Simulation summary

DFT-r2SCAN gives a (11$\bar{2}$2)-oriented surface of Al$_3$Mg [P3m1, trigonal] a γ$_{surf}$ of 0.84 J m-2.
DFT-r2SCAN gives Mg3Ta3W2Au4 [P4mm] an enthalpy of formation of -0.35 eV per atom.
Boltzmann equation in r2SCAN+U gives Ca3YbVO5 [Cm] (temperature: 300) (remark: without scattering by spins) a Tr(κ$_{ph}$)/3 at room temperature from the phonon Boltzmann equation at the r2SCAN+U level of 9.84 W/(m·K), a r2SCAN+U BTE phonon thermal conductivity κ$_{ph}$ in the direction of poorest heat conduction at room temperature of 9.31 W/(m·K) and a lattice thermal conductivity anisotropy κ$_{max}$/κ$_{min}$ at room temperature (r2SCAN+U, BTE) of 1.10.
DFT-r2SCAN predicts that Pb$_2$Tl$_2$O$_3$ [P2$_1$/c, monoclinic] has a mass per unit volume of 9.24 g cm⁻³, a signed distance to the hull of all other phases (positive above) of 63 meV/atom and a cohesive energy of 3.55 eV per atom.
r2SCAN+D4 gives SiS [Pnma, orthorhombic] a mass per unit volume of 2.24 g cm⁻³ and a signed distance to the hull of all other phases (positive above) of 76 meV/atom. Experimentally, SiS (phase not stated) has a density of 1.85 g/cm³.
DFT-r2SCAN gives Al$_2$FeMn [Pmmm, orthorhombic] a volume per atom of 13.2 A^3/atom.
DFT-r2SCAN gives InErO$_3$ [Ibca, orthorhombic] a volume per atom of 13.7 A^3/atom.
DFT-r2SCAN predicts that Si$_8$C$_8$H$_3$ [P6$_3$, hexagonal] has an incompressibility of 150 GPa.
r2SCAN+U predicts that TlPbCuSiO4 [P-1] has an enthalpy of formation of -1.77 eV per atom.
DFT-r2SCAN predicts that La2Si2As2P3H [P21] has a κ$_L$ along a at room temperature (BTE, r2SCAN) of 4.16 W/(m·K), a κ$_{lat}$,b (300 K, BTE, r2SCAN) of 6.38 W/(m·K), a lattice thermal conductivity κ$_L$ in the c direction at room temperature from the phonon BTE with the r2SCAN functional of 2.61 W/(m·K), a mean free path above which phonons carry half of the heat at room temperature (Boltzmann transport, r²SCAN) of 42.2 nm, a directionally averaged lattice thermal conductivity κ$_l$ at room temperature for a monoisotopic composition (Peierls–Boltzmann equation, r2SCAN) of 4.40 W/(m·K) and a four-phonon contribution to the total scattering rate of heat-carrying phonons at room temperature (BTE, r2SCAN) of 4.2 %.
r2SCAN+D4 predicts that (BF3)(CF4)2(SeF4) [P1] has an enthalpy of formation of -2.15 eV per atom.
G₀W₀@r2SCAN predicts that GeO2 [Pbcn] (start: r²SCAN, carriers: holes) has a m$_h$* (G0W0, lightest direction) of 0.99 mₑ, a one-shot GW effective mass of holes in the heaviest direction of 8.93 mₑ, an assured G0W0 hole DOS effective mass of 4.36 mₑ, a N$_v$*K* (holes, G_0W_0) of 3.0 and an assured G₀W₀ valence-band complexity factor of 2.9.